Simulation summary

I41/amd TiO2(112) on P-4m2 Ga2AsP(100) [zincblende (110)], fit 3 was studied in r²SCAN+rVV10 with HSE06 band edges, where its valence band lineup (TiO₂ measured from Ga₂AsP) equals -3.29 eV and its conduction band lineup (TiO₂ measured from Ga₂AsP) equals -1.45 eV.